Ni3Cu in Pm-3m, (111) surface, slab: large; RPBE; E_ad of F using RPBE 0.03 eV
TiGeSb(001) slab in P4/nmm, slab: large; RPBE; E_ad of F using RPBE -0.16 eV
Mo6ZnGa5C3 in Cmc21, (001) surface, slab: large; RPBE; E_ad of F using RPBE -1.18 eV